First-principles data

dried amorphous SiO2, with strained, exposed Si and 1.4 free OH per nm², reaction SnCl4 → SnCl3* + Cl*, 1.45 nm² cell, gas at 10 Pa | transition-state theory on ωB97M-V//r²SCAN+rVV10 (remark: r2SCAN+rVV10 missed its lab check on sticking probabilities; an unconfirmed saddle; one patch of a glass that a learned potential made; the product can fall back, so it assumes a further step that takes 1 s; the slab has a lower form; with estimated vibrations) | log10(net TOF / s⁻¹) at 150 °C, without competing reactions 1.5 | log10(net TOF / s⁻¹) at 250 °C, without competing reactions -1.1 | log10(net TOF / s⁻¹) at 350 °C, without competing reactions -3.0 | log10(net TOF / s⁻¹) at 450 °C, without competing reactions -4.3